First-principles data

MnIr$_{5}$ in Cmmm by MACE-MPA-0 (machine-learned potential) → formation energy from the elements -0.11 eV/atom